Within r²SCAN+rVV10, HgBeSe2 in I-42d is found to have a calculated band-gap energy of 1.38 eV.
Within r²SCAN, Al2MoO5 in P63/mmc is found to have a net spin moment of 0.00 Bohr magnetons per atom.